We ran r2SCAN ΔSCF on r2SCAN+rVV10 geometries on an N atom (in C11H24N3Zr; bonded to 2 C and Zr, and to Hf of the surface) of reacted ZrCp(NMe2)3 (turned into C11H24N3Zr (with H from the slab, on Hf and O)) on (001)-oriented monoclinic HfO$_2$ after surface hydroxylation (7.6 × 10¹⁴ OH/cm² in bridging sites) (θ = 0.95 nm⁻²) (remark: its lab check passed, but had no case like this; other products may be lower) and found that its core-level N 1s binding energy (from the vacuum level of the adsorbate-free surface, calibrated to one measured line) is 402.95 eV. When an N atom (in C6H18N3Ti; bonded to 2 C and Ti) of the adsorbed product of the step Ti(NMe2)4 → Ti(NMe2)3* + NMe2* on adsorbate-free Ta (110) facet (θ = 0.81 nm⁻²) is calculated with RPBE ΔSCF on r2SCAN+rVV10 geometries (remark: its lab check passed, but had no case like this; the product may have lower forms), the core-level N 1s binding energy (from the Fermi level, calibrated to one measured line) is 398.02 eV. We ran RPBE ΔSCF on r2SCAN+rVV10 geometries on an N atom (in C2H7NSi; bonded to 2 C and Si, and to Ir of the surface) of reacted SiH3(NMe2) (split into C2H7NSi (on Ir and O), H (on Ir) and OH (with O from the slab, with no bond to the surface)) on Ir(111), with a quarter layer of O in fcc hollows (2×2) (coverage 0.98 per nm²) (remark: its lab check passed, but had no case like this; other products may be lower) and found that its core-level N 1s binding energy (from the Fermi level, calibrated to one measured line) is 398.69 eV. We ran HSE06 ΔSCF on r2SCAN+rVV10 geometries on a surface N atom (bonded to H and 2 Si; 0.3 Å below the adsorbate-free surface's top heavy atom) beside reacted H2 (split into H (on N) and H (on Si)) on clean β-Si$_3$N$_4$(0001) slab (θ = 0.67 nm⁻²) (remark: its lab check passed, but had no case like this; the surface is metastable, as it has a lower form; other products may be lower) and found that its core-level N 1s binding energy (from the vacuum level of the adsorbate-free surface, calibrated to one measured line) is 404.33 eV and its core-level N 1s binding-energy shift (relative to the substrate's own line) is 1.67 eV. We ran PBEsol ΔSCF on r2SCAN+rVV10 geometries on an N atom (in C6H18HfN3; bonded to 2 C and Hf; one of 2 alike) of the adsorbed product of the step Hf(NMe2)4 → Hf(NMe2)3* + NMe2* on W(110) surface with a 1/2 ML (2×1) oxygen overlayer in threefold sites (θ = 0.88 nm⁻²) (remark: its lab check passed, but had no case like this; the product may have lower forms; the hole is probably overscreened in this small cell) and found that its core-level N 1s binding energy (from the Fermi level, calibrated to one measured line) is 398.17 eV. When an N atom (bonded to 3 C and Al) of intact adsorbed AlH3(NMe3) on adsorbate-free Rh (111) facet (θ = 1.01 nm⁻²) is calculated with RPBE ΔSCF on r2SCAN+rVV10 geometries (remark: its lab check passed, but had no case like this; partly dissociated, with a bond stretched by over 18%; the hole is probably overscreened in this small cell), the core-level N 1s binding energy (from the Fermi level, calibrated to one measured line) is 402.21 eV. When a surface N atom (bonded to 2 H and Si, and to B of the adsorbate; level with the adsorbate-free surface's top heavy atom) beside intact adsorbed BF3 on Si(100)-(2×1), with one NH2 and one H on each dimer, and every NH2 on the same side of the row (coverage 0.85 per nm²) is calculated with PBEsol ΔSCF on r2SCAN+rVV10 geometries (remark: its lab check passed, but had no case like this), the core-level N 1s binding energy (from the vacuum level of the adsorbate-free surface, calibrated to one measured line) is 404.28 eV. When an N atom (in C9H24N3Zr; bonded to 2 C and Zr) of the adsorbed product of the step Zr(NEtMe)4 → Zr(NEtMe)3* + NEtMe* on clean (100) surface of TiN (θ = 0.86 nm⁻²) is calculated with RPBE ΔSCF on r2SCAN+rVV10 geometries (remark: its lab check passed, but had no case like this; the product may have lower forms; the hole is probably overscreened in this small cell), the core-level N 1s binding energy (from the Fermi level, calibrated to one measured line) is 398.78 eV and the core-level N 1s binding-energy shift (relative to the substrate's own line) is 1.56 eV. We ran r2SCAN ΔSCF on r2SCAN+rVV10 geometries on an N atom (in H3N2; bonded to 2 H and N, and to Zn of the surface; donating an H bond to O) of the adsorbed product of the step OH* + N2H4 → NHNH2* + H2O on hydroxylated wurtzite ZnO(0001), with 5.6 bridging OH per nm² (coverage 0.92 per nm²) (remark: the slab has an unscreened polarization field; the slab's own field lowers the top's lines by roughly 0.2 eV against the substrate's; the product may have lower forms) and found that its core-level N 1s binding energy (from the vacuum level of the adsorbate-free surface, calibrated to one measured line) is 403.40 eV. When an N atom (in C9H24N3Zr; bonded to 2 C and Zr, and to Zr of the surface) of the adsorbed product of the step O-H* + Zr(NEtMe)4 → O-Zr(NEtMe)3* + HNEtMe on (001)-oriented monoclinic ZrO$_2$ after surface hydroxylation (7.5 × 10¹⁴ OH/cm² in bridging sites) (θ = 0.93 nm⁻²) is calculated with HSE06 ΔSCF on r2SCAN+rVV10 geometries (remark: its lab check passed, but had no case like this; the product may have lower forms), the core-level N 1s binding energy (from the vacuum level of the adsorbate-free surface, calibrated to one measured line) is 402.67 eV. When an N atom (bonded to 2 C and Hf; accepting an H bond from N; one of 4 alike) of intact adsorbed Hf(NMe2)4 on amorphous Si$_2$N$_2$O (NH$_2$: 1.7 nm⁻², OH: 3.4 nm⁻², NH: 3.4 nm⁻²) (θ = 0.85 nm⁻²) is calculated with PBEsol ΔSCF on r2SCAN+rVV10 geometries (remark: its lab check passed, but had no case like this; one small patch, and a learned potential made the glass; the surface is metastable, as it has a lower form), the core-level N 1s binding energy (from the vacuum level of the adsorbate-free surface, calibrated to one measured line) is 402.68 eV and the core-level N 1s binding-energy shift (relative to the substrate's own line) is 0.39 eV. When an N atom (bonded to 2 C and Ge; N-C 1.47 to 1.48 Å, N-Ge 1.89 Å) of intact adsorbed Ge(NMe2)4 on adsorbate-free Cu (111) facet (θ = 1.14 nm⁻²) is calculated with RPBE ΔSCF on r2SCAN+rVV10 geometries (remark: its lab check passed, but had no case like this; the hole is probably overscreened in this small cell), the core-level N 1s binding energy (from the Fermi level, calibrated to one measured line) is 399.31 eV. When an N atom (in C8H24N4Ta; bonded to 2 C and Ta; one of 2 alike) of reacted Ta(NMe2)5 (split into C8H24N4Ta (on Ni and Si) and C2H6N (on Ni and Si)) on bare Pnma-NiSi(010) (shortest cell edge along b) (θ = 0.44 nm⁻²) is calculated with PBEsol ΔSCF on r2SCAN+rVV10 geometries (remark: its lab check passed, but had no case like this; the thin slab distorts; the surface is metastable, as it has a lower form; other products may be lower; a charge-transfer final state, so the main line may lie higher), the core-level N 1s binding energy (from the Fermi level, calibrated to one measured line) is 398.68 eV. When an N atom (bonded to 2 C and Zr, and to Al of the surface; one of 2 alike) of intact adsorbed Zr(NMe2)4 on bare Al(111) (coverage 0.91 per nm²) is calculated with RPBE ΔSCF on r2SCAN+rVV10 geometries (remark: its lab check passed, but had no case like this), the core-level N 1s binding energy (from the Fermi level, calibrated to one measured line) is 398.62 eV. When an N atom (in NH2; bonded to 2 H, and to 2 In of the surface) of the adsorbed product of the step OH* + NH3 → NH2* + H2O on hydroxylated bixbyite In$_2$O$_3$(111) surface with 3.4 bridging OH groups per nm² (θ = 0.56 nm⁻²) is calculated with r2SCAN ΔSCF on r2SCAN+rVV10 geometries (remark: the product may have lower forms), the core-level N 1s binding energy (from the vacuum level of the adsorbate-free surface, calibrated to one measured line) is 402.32 eV. When a surface N atom (bonded to 2 H and Si, and to Al of the adsorbate; donating an H bond to N; 0.4 Å below the adsorbate-free surface's top heavy atom) beside the adsorbed product of the step N-H* + AlCl3 → N-AlCl2* + HCl on α-cristobalite SiO$_2$(101) with a surface NH$_2$ density of 4.9 nm⁻² (θ = 0.61 nm⁻²) is calculated with r2SCAN ΔSCF on r2SCAN+rVV10 geometries (remark: its lab check passed, but had no case like this; one of several forms of this termination; the surface is metastable, as it has a lower form; the product may have lower forms), the core-level N 1s binding energy (from the vacuum level of the adsorbate-free surface, calibrated to one measured line) is 404.48 eV. When an N atom (bonded to 4 Ta at 2.02 to 2.15 Å; 2.7 Å from the defect's centre; 0.4 Å into the electrode from the electrode's outer plane) at interstitial N (1.6 Å into the amorphous HfO2 from the electrode's outer plane) in a stack of amorphous HfO$_2$ film with TaN(001) top and bottom electrodes and 4.8 × 10¹⁴ cm⁻² of extra oxygen is calculated with PBEsol ΔSCF on r2SCAN geometries (remark: atoms' shifts narrowly missed their lab check; one small model of the interface; the stack has a lower, rebuilt form; includes a wider rearrangement of the stack), the core-level N 1s binding energy (from the Fermi level, calibrated to one measured line) is 396.73 eV, the core-level N 1s binding-energy shift (relative to the mean line inside the electrode without the defect) is -1.57 eV, the initial-state part of the N 1s shift (relative to the mean line inside the electrode without the defect) is -1.79 eV and the final-state (screening) part of the N 1s shift (relative to the mean line inside the electrode without the defect) is 0.22 eV. We ran RPBE ΔSCF on r2SCAN+rVV10 geometries on an N atom (in C3H11AlN; bonded to 3 C and Al) of reacted AlH3(NMe3) (split into C3H11AlN (on Mo) and H (on Mo)) on adsorbate-free Mo (110) facet (θ = 0.89 nm⁻²) (remark: its lab check passed, but had no case like this; other products may be lower; the hole is probably overscreened in this small cell) and found that its core-level N 1s binding energy (from the Fermi level, calibrated to one measured line) is 402.11 eV. We ran PBEsol ΔSCF on r2SCAN+rVV10 geometries on a surface N atom (bonded to 2 Al, and to Ti of the adsorbate; 0.3 Å above the adsorbate-free surface's top heavy atom) beside the adsorbed product of the step TiCl4 → TiCl3* + Cl* on clean (10$\bar{1}$0) surface of AlN (θ = 1.08 nm⁻²) (remark: its lab check passed, but had no case like this; the product may have lower forms) and found that its core-level N 1s binding energy (from the vacuum level of the adsorbate-free surface, calibrated to one measured line) is 401.66 eV and its core-level N 1s binding-energy shift (relative to the substrate's own line) is 0.30 eV. When an N atom (bonded to 3 H, and to Ga of the surface; donating an H bond to N) of intact adsorbed NH3 on clean (10$\bar{1}$0) surface of GaN (θ = 1.01 nm⁻²) is calculated with r2SCAN ΔSCF on r2SCAN+rVV10 geometries (remark: its lab check passed, but had no case like this), the core-level N 1s binding energy (from the vacuum level of the adsorbate-free surface, calibrated to one measured line) is 405.70 eV, the core-level N 1s binding-energy shift (relative to the substrate's own line) is 3.91 eV, the initial-state part of the N 1s shift (relative to the substrate's own line) is 1.99 eV and the final-state (screening) part of the N 1s shift (relative to the substrate's own line) is 1.92 eV. When an N atom (in C7H12HfNO; bonded to 2 C and Hf; accepting an H bond from O) of the adsorbed product of the step O-Hf(C5H5)(NMe2)2* + H2O → O-Hf(C5H5)(NMe2)(OH)* + HNMe2 (earlier: HfCp(NMe2)3 binds at O-H and loses NMe2 as HNMe2) on a-Ta$_2$O$_5$ (4.7 OH/nm²) (θ = 0.79 nm⁻²) is calculated with r2SCAN ΔSCF on r2SCAN+rVV10 geometries (remark: its lab check passed, but had no case like this; one small patch, and a learned potential made the glass; the surface is metastable, as it has a lower form; the product may have lower forms), the core-level N 1s binding energy (from the vacuum level of the adsorbate-free surface, calibrated to one measured line) is 402.81 eV. We ran HSE06 ΔSCF on r2SCAN+rVV10 geometries on an N atom (in C11H24N3Zr; bonded to 2 C and Zr; one of 2 alike) of reacted ZrCp(NMe2)3 (turned into C11H24N3Zr (with H from the slab, on O)) on Si0.5Ge0.5(100), with OH on each dimer's Si and H on its Ge, on alternate sides of the row (coverage 0.82 per nm²) (remark: its lab check passed, but had no case like this; one random arrangement of the alloy; other products may be lower) and found that its core-level N 1s binding energy (from the vacuum level of the adsorbate-free surface, calibrated to one measured line) is 401.74 eV. We ran HSE06 ΔSCF on r2SCAN+rVV10 geometries on an N atom (bonded to H and 2 C) of intact adsorbed imidazole on hydroxylated (001) face of anatase-phase TiO$_2$ bearing 4.7 terminal OH groups per square nanometer (θ = 0.78 nm⁻²) (remark: the real surface's full reconstruction is left out) and found that its core-level N 1s binding energy (from the vacuum level of the adsorbate-free surface, calibrated to one measured line) is 407.20 eV.